| crystal | space group | system | method | remark | result |
|---|---|---|---|---|---|
| wurtzite AlN | P63mc | Mg on Al's site next to Si on Al's site, charge +1, spin 1/2, about C1 symmetry, nucleus: Al with 4 N at 1.87 to 1.91 Å, 1.91 Å from the atom with the most spin | r²SCAN on HSE06 geometries | - | quadrupole coupling constant CQ(²⁷Al) 5.12 MHz; spin density integrated over the atom's Voronoi cell -0.004 electrons |
| Ge dangling bond backed by Si_2Ge, with added Cl, in the interface region of SiO2 on a strain-relaxed Si0.25Ge0.75(001) substrate | - | within Si0.25Ge0.75, 0.9 Å from interface no. 1 | HISS | one site in one model; shallow levels aren't counted; a lower structure may be missing | lowest-energy charge state over the entire Si0.25Ge0.75 bandgap 0.00 e |
| pristine (111) facet of Al | - | ordered monolayer of the thiol C10H5F17S (R-SH → RS* + ½ H2, R = 1H,1H,2H,2H-perfluorodecyl), 1-molecule cell, 2.42 molecules/nm² | BEEF-vdW on rev-vdW-DF2 geometries | this kind of calculation missed its lab check; such changes were mostly too negative; a thicker slab binds a little more weakly | work function shift ΔΦ on coating 0.20 eV |
| Si2H6* dissociation to 2 SiH3* on the Si-terminated (112) surface of tetragonal WSi2 with 12.9 O adatoms per nm² | - | A = 1.24 nm² | r²SCAN+rVV10//rev-vdW-DF2 | not checked against measurements; the surface itself rearranges; may include a further rebuilding of the surface | reaction energy for separately adsorbed reactants and products 0.16 eV |